Calculations on F at a vacancy trap on the Zr sublattice of ZrC in Fm-3m, no. 225 (F surrounded by 5 Zr and 2 C, with matrix C pushed off the regular sites) with RPBE on rescaled r2SCAN geometries (remark: not checked against measurements; the lone vacancy reconstructs, with host C displaced off the lattice sites) yield an Eb of interstitial F to the vacancy (no ZPE, Eb > 0 for attraction) of 4.16 eV and an Eb(F–vacancy) for interstitial F (positive = bound, incl. r²SCAN ZPE) of 4.16 eV.
Calculations on F at a vacancy trap on the Si sublattice of CoSi2 in Fm-3m, no. 225 (F adjacent to 1 Si and 2 Co) with RPBE on rescaled r2SCAN geometries (remark: not checked against measurements) yield an Eb of interstitial F to the vacancy (no ZPE, Eb > 0 for attraction) of 1.11 eV and an Eb(F–vacancy) for interstitial F (positive = bound, incl. r²SCAN ZPE) of 1.09 eV.
Calculations on the F–vacancy complex in Hf in P63/mmc, no. 194 (F coordinated by 3 Hf) with PBEsol on rescaled r2SCAN geometries (remark: not checked against measurements) yield an Eb of interstitial F to the vacancy (no ZPE, Eb > 0 for attraction) of 0.70 eV and an Eb(F–vacancy) for interstitial F (positive = bound, incl. r²SCAN ZPE) of 0.69 eV.
Calculations on the F–vacancy complex in Nb in Im-3m, no. 229 (F coordinated by 5 Nb) with r2SCAN+rVV10 on rescaled r2SCAN geometries (remark: not checked against measurements) yield an Eb of interstitial F to the vacancy (no ZPE, Eb > 0 for attraction) of 1.68 eV and an Eb(F–vacancy) for interstitial F (positive = bound, incl. r²SCAN ZPE) of 1.69 eV.
Calculations on F at a vacancy trap on the N sublattice of TaTiN2 in I41/amd, no. 141 (F environment Ta_3Ti_3N_12) with RPBE on rescaled r2SCAN geometries (remark: not checked against measurements; the real crystal is probably full of vacancies, unlike this ideal one) yield an Eb of interstitial F to the vacancy (no ZPE, Eb > 0 for attraction) of 3.71 eV and an Eb(F–vacancy) for interstitial F (positive = bound, incl. r²SCAN ZPE) of 3.75 eV.